Computed values

Crystal & Space group & Theory & Remark & Net magnetic moment [μB per atom] & experimental value \\
\hline
InCaN & P4/nmm, #129 & r²SCAN & - & 0.00 & - \\
HfCu$_2$Se$_3$ & C2/m, #12 & r²SCAN & - & 0.00 & - \\
Cs2KGaF6 & Fm-3m & r2SCAN+rVV10 & - & 0.00 & - \\
CoSmGe & Pnma, #62 & r²SCAN & 4f moments left out & 0.00 & - \\
FeSrTeO$_6$ & C2, #5 & r²SCAN & - & 0.00 & - \\
SbTeSe$_4$ & P2/m, #10 & optB88-vdW & - & 0.00 & - \\
In$_3$YS$_6$ & P2$_1$/m, #11 & r2SCAN+rVV10 & - & 0.00 & - \\
Sn$_7$Pd$_5$ & C2, #5 & r²SCAN & - & 0.00 & - \\
CuAl2-type NiZr$_2$ & - & r²SCAN & - & 0.00 & - \\
NbZrTe$_4$ & C2/m, #12 & vdW-DF3-opt2 & - & 0.00 & - \\
In$_3$Bi$_3$S$_8$ & R$\bar{3}$m, #166 & r2SCAN+rVV10 & - & 0.00 & - \\
Ca4RhZr4Ge7O28 & P1 & r²SCAN & the magnetic order is undecided & 0.02 & - \\
Au$_7$LuBa$_4$F$_{32}$ & P1, #1 & r²SCAN & - & 0.00 & - \\
Al$_2$Mn$_3$Th & P6/mmm, #191 & r²SCAN & - & 0.00 & - \\
alpha-vanadia & Pmmn, #59 & r²SCAN & - & 0.00 & - \\
Zn$_4$Se$_3$S & R3m, #160 & HSE06 & - & 0.00 & - \\
B4 zinc monoxide & - & r2SCAN+U & - & 0.00 & ZnO (P63mc): saturation moment per atom 0.0045 μB (298 K, defect-induced, 480 nm sputtered oxygen-tuned film; thicker films diamagnetic, SQUID magnetometry) \\
Cu$_2$Ge$_3$O$_8$ & C2/m, #12 & r2SCAN+rVV10 & - & 0.00 & - \\
LaCrAsO & P4/nmm & r²SCAN & - & 0.00 & - \\
Hf$_3$SiC & Cmcm, #63 & PBEsol & - & 0.00 & - \\
rhombohedral BiAlO3 & R3c & HSE06 & - & 0.00 & - \\
BeCd$_3$Te$_4$ & P$\bar{4}$3m, #215 & r2SCAN+rVV10 & - & 0.00 & - \\
SnZn$_{26}$O$_{27}$ & F$\bar{4}$3m, #216 & HSE06 & - & 0.00 & - \\
Al$_4$Cu$_8$La & I4/mmm, #139 & r²SCAN & - & 0.00 & - \\